DFT results

Calculations on N substituting for S in an isolated 2H-MoS2 monolayer biaxially stretched by 2% with r2SCAN+rVV10 yield a lowest-energy charge state for a mid-gap Fermi level of 0.00 e. Calculations on migration of the N_O–V_O pair in cubic In2O3 (path: the lowest for long-range travel, charge +1) with DFT (PBEsol) (remark: a rival form or path lies close; not checked against measurements) yield a volume of migration, defined as +∂Em/∂p of 4.0 Å^3, a biaxial strain sensitivity of the activation energy for migration, (001) plane, tension positive, signed minimum over orientations of -94 meV/%, a biaxial strain sensitivity of the activation energy for migration, (001) plane, tension positive, signed maximum over orientations of -2 meV/%, a lowest (signed) strain coefficient of the migration energy among orientations, under uniaxial tension along [110] of -54 meV/% and an upper limit over orientations of the slope of hopping barrier versus tensile strain, uniaxial loading along [110] of 8 meV/%. Calculations on interstitial Si in monoclinic ZrO2 in P21/c (in the lowest form on its migration path) with hybrid DFT (HSE06) (remark: not checked against measurements) yield a relaxation volume in charge state +4 with the Fermi level at the valence band maximum of 10.5 Å^3 and a ΔV_rel (q = +4, EF = EC) of 8.2 Å^3. With RPBE//r2SCAN+rVV10, we obtain for the reaction C (adatom) + Si (top layer) → C (top layer) + Si (adatom) (incorporation of an adatom) on clean Si(001)-2×1 at an in-plane strain of −1.5% (2.29 nm² surface cell) (remark: not checked against measurements) an incorporation energy E_inc, negative for favourable incorporation of -0.65 eV. Calculations on polar orthorhombic (Pca21) HfO2 ((111) orientation, +3% biaxial strain, uniform P reversal, SA pathway (O across the cation planes) via Pbcm) with r2SCAN+rVV10 (remark: this method missed its lab check; real films switch at far lower fields) yield an Ec (intrinsic, max. path slope, forward) of 17.9 MV/cm and an intrinsic coercive field from the maximum slope of the switching path, backward of 17.9 MV/cm. With a collision-limit estimate on r2SCAN-D4//PBE0-D3(BJ), we obtain for the gas-phase reaction AlEt3(NCMe) → AlEt3 + MeCN (NCMe: acetonitrile) (remark: not checked against measurements) a log10 of the upper-bound first-order rate constant (s⁻¹) in the high-pressure limit at 200 °C of 8.7, a log10 of the upper-bound first-order rate constant (s⁻¹) in the high-pressure limit at 300 °C of 10.2 and a log10 of the upper-bound first-order rate constant (s⁻¹) in the high-pressure limit at 400 °C of 11.3. Calculations on the protolytic elimination of CH4 from AlH(CH3)2 + N2H4 to form AlH(NH2NH)(CH3) in the gas phase with PBE0-D3(BJ)//ωB97X-D3(BJ) yield a reaction enthalpy ΔHr (298 K) of -101.2 kJ/mol. With RPBE ΔSCF on r2SCAN+rVV10 geometries, we obtain for a Cl atom (bonded to 3 Mo of the surface) of reacted MoCl5 (split into Cl4Mo (on Mo and O) and Cl (on Mo)) on Mo(110)-(2×1)-O (θ = 1/2, 3-fold hollow sites) (adsorption density 0.89 nm⁻²) (remark: not checked against measurements; other products may be lower) a Cl 2p3/2 BE shift (after adding the work function of the surface without adsorbates, reference: Cl attached to H in HCl vapor) of -3.56 eV. Calculations on antipolar orthorhombic (Pbca) ZrO2 with Ce on 6.25% of the cation sites (clamped to the polar phase's (001) plane at -1% biaxial strain, in its own lowest orientation, one quasi-random Zr30Ce2O64 cell) with HSE06 on r2SCAN+rVV10 geometries (remark: not checked against measurements) yield a HOMO energy relative to the polar Pca2_1 film, anion-aligned of -0.12 eV and a conduction-band-minimum shift from the polar Pca21 film's value, anion-aligned of 0.00 eV. With r2SCAN+rVV10, we obtain for a Si dangling bond bonded to three C atoms near the interface between nitrided SiO2 and the polar faces of 4H-SiC (0.7 Å into the 4H-SiC from interface 1, the Si face, (0001), of 4H-SiC against nitrided SiO2, total charge 0, reaction: Si• + H2 → Si-H + H) (remark: one path at one site in one model; the same calculation in HSE06 missed its lab check) an energy change from the isolated neutral dangling bond and gaseous H2 to the initial state of 0.05 eV and a reaction energy for infinitely separated reactants and products of 0.75 eV. Calculations on vacancy-mediated migration of magnesium in TaSi2 in P6222 (substitutional on the Si site, paired with a Si vacancy, chemical potentials limited by the elemental phases or spontaneous vacancy formation, competing compounds neglected) with PBEsol on r2SCAN geometries (remark: the same calculation in r2SCAN missed its lab check; diffusion in real samples may be far faster) yield a Q with thermal equilibrium vacancies (Ta-rich limit) of 2.33 eV and a Q with thermal equilibrium vacancies (Si-rich limit) of 3.21 eV. With LC-ωPBE-D3(BJ)/SMD//B3LYP-D4, we obtain for the aqueous-phase attack of the H2F3⁻ ion that cleaves the Si–N bond of Si(NHSiH3)2(OH)-NHSiH3 (a cluster representing silicon nitride) (microsolvated by 3 extra waters, 1 mol/L etchant, associative route) (remark: this method missed its lab check; the change with temperature is unreliable; ωB97M-V's Si-N barriers are far below those from measured etch rates) a log10(k_Eyring/s⁻¹) per bond at 80 °C with 1 mol/L etchant of 4.4. With PBE0-D3(BJ)//ωB97X-D3(BJ), we obtain for the gas-phase dissociation CH2FO → HCHO + F (parent molecule: fluoromethoxy radical) (remark: not checked against measurements) a BDE at 0 K of 2.05 eV. Calculations on the gas-phase reaction Si(CH3)3(N(CH3)2) + SiF(OH)(OSiH3)2 → Si(CH3)3(OSiF(OSiH3)2) + HN(CH3)2 (second reactant: a molecular model of a silanol beside a fluoride; surface modeled: silica) with ωB97X-D3(BJ) yield a change in entropy from reactants to products at 298 K and 1 bar of -27.9 J/(mol K) and a zero-point vibrational energy contribution to the heat of reaction of 5.1 kJ/mol. Calculations on an O atom (bonded to 1 In and 2 Ga; 3.30 Å from the defect) at an O vacancy holding one H (charge -1; as H on metal; the missing O was bonded to 2 In and 1 Ga; nearest metals In at 1.4 Å, In at 1.9 Å, Ga at 2.2 Å, In at 3.4 Å and In at 3.4 Å) in amorphous In-Ga oxide (In:Ga = 2:1) with DFT (r2SCAN) (remark: such values missed their lab check; a learned potential made the glass; metals trap two of the electrons, and in HSE06 such forms are almost never as stable as charge +1) yield a C_Q(¹⁷O) of 5.14 MHz and an EFG asymmetry parameter η of 0.09. With LAK on r2SCAN geometries, we obtain for an O atom (bonded to 1 In and 2 Ga; 3.94 Å from the defect) at an O vacancy (charge +2; the missing O was bonded to 2 In and 2 Zn; nearest metals In at 2.0 Å, Zn at 2.4 Å, In at 2.7 Å, Zn at 2.8 Å and In at 3.4 Å) in amorphous oxide with a metal composition of In:Ga:Zn = 4:1:1 (remark: such values missed their lab check; a learned potential made the glass; includes a lasting rearrangement of the glass) a C_Q(¹⁷O) of 4.47 MHz.